First-principles data

r²SCAN predicts that In3RhY3Ge2 (P-62m, hexagonal) has an interband ε2 (3 eV) of 16 and an interband ε2 (5 eV) of 7.7.
r²SCAN predicts that AuTi10Sb5 (I422, tetragonal) has an interband ε2 (3 eV) of 14 and an interband ε2 (5 eV) of 10.
r²SCAN gives In3Au2IrY3 (P-62m, hexagonal) an interband ε2 (3 eV) of 11 and an interband ε2 (5 eV) of 7.6.
r²SCAN predicts that NiZr3 (P4/mmm, tetragonal) has an interband ε2 (3 eV) of 15 and an interband ε2 (5 eV) of 9.4.
r²SCAN gives Ru2Y (Fd-3m, cubic) an interband ε2 (3 eV) of 12 and an interband ε2 (5 eV) of 7.6.
r²SCAN gives RhCaGe3 (Cmmm, orthorhombic) an interband ε2 (3 eV) of 11 and an interband ε2 (5 eV) of 7.8.
r²SCAN predicts that InSm2Ge2 (P4/mbm, tetragonal) has an interband ε2 (3 eV) of 19 and an interband ε2 (5 eV) of 8.0.
r²SCAN gives MnTcCeSi2 (I-4m2, tetragonal) an interband ε2 (3 eV) of 11 and an interband ε2 (5 eV) of 7.9.
r²SCAN predicts that GaPdIrSc (I-4m2, tetragonal) has an interband ε2 (0.5 eV) of 25, an interband ε2 (0.75 eV) of 22, an interband ε2 (1 eV) of 29, an interband ε2 (1.25 eV) of 27, an interband ε2 (1.5 eV) of 21 and an interband ε2 (2 eV) of 15.
r²SCAN gives Al4InZn3Ca2 (P-4m2, tetragonal) an interband ε2 (0.5 eV) of 22, an interband ε2 (0.75 eV) of 24, an interband ε2 (1 eV) of 24, an interband ε2 (1.25 eV) of 17, an interband ε2 (1.5 eV) of 23 and an interband ε2 (2 eV) of 27.
r²SCAN predicts that InPdMg6 (P4/mmm, tetragonal) has an interband ε2 (3 eV) of 6.4 and an interband ε2 (5 eV) of 1.9.
r²SCAN predicts that RuSrGe3 (P6_3/mmc, hexagonal) has an interband ε2 (3 eV) of 24 and an interband ε2 (5 eV) of 11.
r²SCAN gives Ca8Ir2Ga (C2/m) an interband ε2 (3 eV) of 7.0 and an interband ε2 (5 eV) of 4.2.
r²SCAN gives Rh2ThSi2 (I4/mmm, tetragonal) an interband ε2 (0.5 eV) of 39, an interband ε2 (0.75 eV) of 43, an interband ε2 (1 eV) of 30, an interband ε2 (1.25 eV) of 21, an interband ε2 (1.5 eV) of 22 and an interband ε2 (2 eV) of 16.
r²SCAN gives Cu2Mg4La (P4_2/mnm, tetragonal) an interband ε2 (0.5 eV) of 97, an interband ε2 (0.75 eV) of 72, an interband ε2 (1 eV) of 46, an interband ε2 (1.25 eV) of 33, an interband ε2 (1.5 eV) of 29 and an interband ε2 (2 eV) of 22.
r²SCAN predicts that In12AgCa4 (Im-3m, cubic) has an interband ε2 (0.5 eV) of 102, an interband ε2 (0.75 eV) of 107, an interband ε2 (1 eV) of 67, an interband ε2 (1.25 eV) of 48, an interband ε2 (1.5 eV) of 32 and an interband ε2 (2 eV) of 16.
r²SCAN predicts that Co2GeP (P2_1/c, monoclinic) has an interband ε2 (0.5 eV) of 24, an interband ε2 (0.75 eV) of 17, an interband ε2 (1 eV) of 16, an interband ε2 (1.25 eV) of 24, an interband ε2 (1.5 eV) of 31 and an interband ε2 (2 eV) of 21.
r²SCAN predicts that Rh3Pd2Ga3 (Immm) has an interband ε2 (3 eV) of 11 and an interband ε2 (5 eV) of 5.8.
r²SCAN gives Pt6La2SiB (I4mm, tetragonal) an interband ε2 (0.5 eV) of 21, an interband ε2 (0.75 eV) of 23, an interband ε2 (1 eV) of 30, an interband ε2 (1.25 eV) of 33, an interband ε2 (1.5 eV) of 33 and an interband ε2 (2 eV) of 22.
r²SCAN gives Ca2Mg2Zn (Cmc21) an interband ε2 (0.5 eV) of 96, an interband ε2 (0.75 eV) of 78, an interband ε2 (1 eV) of 46, an interband ε2 (1.25 eV) of 32, an interband ε2 (1.5 eV) of 22 and an interband ε2 (2 eV) of 9.9.
r²SCAN predicts that Au3Ag3Cu2 (Immm, orthorhombic) has an interband ε2 (3 eV) of 5.4 and an interband ε2 (5 eV) of 4.4.
r²SCAN predicts that TiLaAs (P4/nmm, tetragonal) has an interband ε2 (3 eV) of 9.2 and an interband ε2 (5 eV) of 12.
r²SCAN predicts that Zn2NiCa (Cmcm, orthorhombic) has an interband ε2 (0.5 eV) of 70, an interband ε2 (0.75 eV) of 40, an interband ε2 (1 eV) of 37, an interband ε2 (1.25 eV) of 22, an interband ε2 (1.5 eV) of 19 and an interband ε2 (2 eV) of 13.
r²SCAN predicts that Au3Pd3Zr2 (R32, rhombohedral) has an interband ε2 (0.5 eV) of 12, an interband ε2 (0.75 eV) of 3.8, an interband ε2 (1 eV) of 2.2, an interband ε2 (1.25 eV) of 4.7, an interband ε2 (1.5 eV) of 13 and an interband ε2 (2 eV) of 30.
r²SCAN predicts that Ni6RhZn (Fmmm) has an interband ε2 (3 eV) of 12 and an interband ε2 (5 eV) of 5.3.
r²SCAN+U gives Sr4FeSnO8 (P4/mmm) an interband ε2 (0.5 eV) of 2.4, an interband ε2 (0.75 eV) of 1.7, an interband ε2 (1 eV) of 0.42, an interband ε2 (1.25 eV) of 0.25, an interband ε2 (1.5 eV) of 0.26 and an interband ε2 (2 eV) of 0.89.
r²SCAN predicts that Zr5As3S (P63/mcm) has an interband ε2 (0.5 eV) of 64, an interband ε2 (0.75 eV) of 41, an interband ε2 (1 eV) of 30, an interband ε2 (1.25 eV) of 35, an interband ε2 (1.5 eV) of 39 and an interband ε2 (2 eV) of 22.
r²SCAN gives SnRh2BaP (I4mm, tetragonal) an interband ε2 (3 eV) of 12 and an interband ε2 (5 eV) of 5.6.
r²SCAN gives AgPd4Sr (F-43m, cubic) an interband ε2 (3 eV) of 9.5 and an interband ε2 (5 eV) of 4.2.
r²SCAN predicts that SnIrNiSc (F-43m, cubic) has an interband ε2 (3 eV) of 12 and an interband ε2 (5 eV) of 13.
r²SCAN predicts that La6Ge3N2 (I4/mmm, tetragonal) has an interband ε2 (3 eV) of 13 and an interband ε2 (5 eV) of 7.7.
r²SCAN predicts that InHfRu2 (Fm-3m, cubic) has an interband ε2 (0.5 eV) of 57, an interband ε2 (0.75 eV) of 11, an interband ε2 (1 eV) of 21, an interband ε2 (1.25 eV) of 11, an interband ε2 (1.5 eV) of 13 and an interband ε2 (2 eV) of 25.